Computed values

a-InGaZnO (In:Ga:Zn = 1:3:6), O atom (bonded to 1 In, 1 Ga and 2 Zn; 2.80 Å from the defect) at interstitial H (charge +1; as a hydroxyl; nearest metals Ga at 2.4 Å, Ga at 2.5 Å, Zn at 2.6 Å, Zn at 2.7 Å and Ga at 2.9 Å) | r2SCAN (remark: not checked against measurements; a learned potential made the glass; without the cell's charged background, about 0.2 eV higher per unit of positive charge; with the core hole its sign may differ) | initial-state O 1s binding-energy shift (relative to its element's mean in the defect-free film): 0.45 eV | initial-state O 1s binding-energy shift (relative to the same atom without the defect): 0.65 eV